Crystal, Functional, Remark, Result
gas-phase dissociative electron attachment e⁻ + ZrCpCl → ZrCp + Cl⁻, PBE0-D3(BJ)//ωB97X-D3(BJ), not checked against measurements; a ground state's spin is unsure, thermodynamic threshold energy at 0 K 1.95 eV
"TiI3/C54-TiSi2(131) (Si/Ti-terminated, axis convention a < b < c)", RPBE//rev-vdW-DF2, the same calculation in rev-vdW-DF2 missed its lab check, "E_ads (negative if bound) -2.96 eV; formation energy relative to Ti(s), HI(g) and H2(g) -5.55 eV"